Simulation summary

At the HSE06 on r²SCAN geometries level, an In atom (with a share of the trapped electrons; neighbours O at 2.11, 2.15, 2.29 and 2.42 Å; nearest metal Zn at 2.61 Å; 2.18 Å from the defect) at an O vacancy holding one H (charge -1; as H on metal; the missing O was bonded to 1 In, 1 Ga and 1 Zn; nearest metals Zn at 1.5 Å, Ga at 1.9 Å, In at 2.2 Å, Zn at 2.7 Å and In at 3.1 Å) in low-density amorphous InGaZnO4 (5.24 g/cm³) (remark: such values missed their lab check, which had only other elements; a learned potential made the glass; metals trap two of the electrons, and in HSE06 such forms are almost never as stable as charge +1) shows a ¹¹⁵In quadrupole coupling C_Q (eQV_zz/h) of -422 MHz and an electric field gradient asymmetry parameter of 0.30.